Computed values

Q: What does HSE06@PBE give for LiNbO3-type zinc metastannate?
A: The theoretical band gap is 3.06 eV.
Experimentally, ZnSnO3 (R3c) has a band gap of 3.4 eV.

Q: What does PBE give for In$_2$NSb (space group R3m) (under uniaxial strain of +1.5% in the [11$\bar{2}$0] direction, other dimensions fixed)?
A: The theoretical band gap is 0.00 eV.